Computed values

crystal	symmetry	functional	volume per atom [Å³/atom]
Ti2Ta4Al7	R-3m	r2SCAN	16.2
Ti$_3$MoC$_3$	Cmcm, #63	r2SCAN	11.2
Sr$_2$PdTiO$_6$	R$\bar{3}$, #148	r2SCAN	12.0
PtAu5	C2/m	r2SCAN	17.1
Lu$_2$GeO$_5$	C2/c, #15	r²SCAN+rVV10	13.2
Zr9Mo4O3	P63/mmc	r2SCAN	17.2
Sc$_3$Bi$_2$Te	I4/mmm, #139	r2SCAN	26.6
CaNiAs$_2$	Cmcm, #63	r2SCAN	18.7